Computed values

We ran SCAN on TiMo₅ (#12) and found that its electronic DOS in a window of about ±0.2 eV centered on the Fermi energy is 0.528 states/eV per atom.